orthorhombic Mo2Ru3Ag3 (space group Amm2) was studied in DFT (PBEsol) (remark: without LO-TO splitting), where its top zone-centre optical mode equals 238 cm-1.

Within rMS-RPBEl, trigonal MgZn7S7Se (space group P3m1) (lattice parameters set to CdZn7S7Se values) is found to have a calculated Eg (direct) of 2.184 eV.

Within DFT (PBEsol), rhombohedral Mg2AlIn3O8 (space group R-3m) is found to have a calculated Eg (direct) of 2.126 eV.

orthorhombic Ge7C (space group Amm2) (ε_biax = -0.8% in the (001) plane) was studied in GFN1-xTB (tight binding), where its mean density of states in a window of roughly ±0.2 eV centred on EF equals 0.146 states/eV per atom, its total energy per atom referenced to zero strain equals 0.972 meV/atom and its mean biaxial stress (tension positive) equals -0.949 GPa.

Within r2SCAN meta-GGA, cubic LaPd2 (space group Fd-3m) (remark: without LO-TO splitting) is found to have a top zone-centre optical mode of 225 cm-1.

Within DFT (PBEsol), tetragonal Ti2Mo2Cu (space group I4/mmm) is found to have a ΔHf of -0.13 eV per atom.

Within HSE06 hybrid DFT, Hf2SnSb3 (space group P-4m2) is found to have a volume of 23.6 Å³/atom.

trigonal InB2P3 (space group P3m1) was studied in HISS (remark: doubtful: the cell is unstable against strain in DFT), where its elastic stiffness constant C11 equals 232.7 GPa, its elastic stiffness constant C12 equals 74.04 GPa, its elastic stiffness constant C13 equals 2.33 GPa, its elastic stiffness constant C33 equals 35.48 GPa and its elastic stiffness constant C44 equals -13.58 GPa.